Compound, Space group, Method, Result
Al2 Fe2 Ir1 Rh1 Ti2, "P4̄m2, tetragonal", r2SCAN, theoretical smallest direct gap 0.39 eV; theoretical band gap in the presence of spin-orbit coupling 0.36 eV
K1 Lu5 S8, "C2/m, monoclinic", r²SCAN+rVV10 shifted to the HSE06 gap, direct absorption edge (α = 1 μm⁻¹) 3.33 eV; theoretical energy difference ΔE (absorption onset minus band gap) 0.39 eV; direct absorption edge (α = 10 μm⁻¹) 3.94 eV; direct optical absorption coefficient α at λ = 589 nm 0.00 per μm; photovoltaic efficiency limit of a 0.5 μm film from direct optical transitions 1.7 %
Cu1 Pt6 Zn5, "Immm, orthorhombic", r2SCAN, ρλ along the worst axis 14.5 ×10⁻¹⁶ Ω m²
Ca2 Mg1 O6 Rh1, "C2/m, monoclinic", r2SCAN, bulk/shear modulus ratio 2.22; longitudinal sound velocity 7.20 km/s; speed of sound (transverse waves) 3.82 km/s; Debye sound velocity vD 4.27 km/s; θ_Debye 565 K; minimum phonon thermal conductivity 1.6 W/m-K
Hf4ZnP, I422, r2SCAN, ħω_p 3.06 eV; root-mean-square Fermi velocity 2.83 ×10⁵ m/s; figure of merit ρ0λ 16.1 ×10⁻¹⁶ Ω m²; smallest principal plasma frequency 2.85 eV; largest principal plasma frequency 3.44 eV; product of resistivity and electron mean free path along the most favourable axis 13.9 ×10⁻¹⁶ Ω m²
As1 Co1 Te1, "P2₁/c, monoclinic", r2SCAN, modulus of rigidity (G) 83.4 GPa; tensile modulus 201 GPa; ν 0.20; crystallographic density Dx 7.85 g cm⁻³; bulk modulus 112 GPa; A^U 0.35
Cu1 Pd1 Te2, "C2/m, monoclinic", r2SCAN, partial DOS of Cu 3d states at EF per eV and Cu atom 0.18; partial DOS of Pd 4d states at EF per eV and Pd atom 0.32; partial DOS of Te 5s states at EF per eV and Te atom 0.024; partial DOS of Te 5p states at EF per eV and Te atom 0.55
C₃₀H₃₈S₁₂, "P1̄, triclinic", r²SCAN+rVV10, energy separation between the two highest valence bands 0.27 eV